Ti2MnPt2CuSn2 (P-4m2)
functional: PBEsol
formation energy: -0.43 eV/atom